Calculated properties

Compound; System; Functional; Length of the new copper–nitrogen bond in the first reaction product [angstrom]; Mayer's bond order for the new copper-nitrogen bond in the first-listed product; Cu Hirshfeld charge (first product) [e]; Newly formed H–O bond distance in product 2 [angstrom]; Second-product Mayer bond order for the newly created H–O bond
gas-phase protolysis Cu(hfac)(vtms) + N2H4 → Cu(NH2NH)(vtms) + Hhfac; Hhfac: hexafluoroacetylacetone (enol), hfac: hexafluoroacetylacetonate, vtms: vinyltrimethylsilane, SiC5H12; ωB97X-D3(BJ); 1.81; 0.95; 0.40; 0.99; 0.88